Computed values

| crystal | method | closest atomic contact across the interface [Å] | dipole potential step across the interface [eV] |
|---|---|---|---|
| K(100)/KF(100) | r2SCAN+rVV10 | 2.71 | 1.26 |